MACE-MPA-0 (machine-learned potential) gives InBP2 (space group P3m1) a ΔHf of 0.16 eV per atom.
SCAN predicts that Sr2ZrMnO6 (strontium zirconium manganese oxide) (space group P4/mmm) (remark: not the ground state; doubtful: it includes the strain energy of another functional's geometry) has a ΔHf of -3.11 eV per atom.